DFT results

With HSE, we obtain for Sc2CrF8 (C2/m) a sizes of the largest moments within atomic spheres (Cr) of 3.10 μB.
Calculations on MoF4 (Fmmm) with HSE yield a sizes of the largest moments within atomic spheres (Mo) of 1.02 μB.
Calculations on Rb3Be2F8 (#166) with HSE yield a sizes of the largest moments within atomic spheres (F) of 0.17 μB.
With HSE, we obtain for KMnCl3 (P4/mbm) a sizes of the largest moments within atomic spheres (Mn) of 4.48 μB. Experiment gives KMnCl3 (orthorhombic, Pnma) an ordered moment of 3.78 μB (for Mn, 1.4 K).
With HSE, we obtain for Cs4Ca3InBr12 (#229) a sizes of the largest moments within atomic spheres (In) of 0.32 μB.
With HSE, we obtain for BaRh(PO4)2 (C2/m) a sizes of the largest moments within atomic spheres (Rh) of 0.54 μB.
With HSE, we obtain for CeOs4B4 (#86) a sizes of the largest moments within atomic spheres (Ce) of 0.87 μB.
With HSE, we obtain for Na2LiNiCl6 (#1) a sizes of the largest moments within atomic spheres (Ni) of 1.14 μB.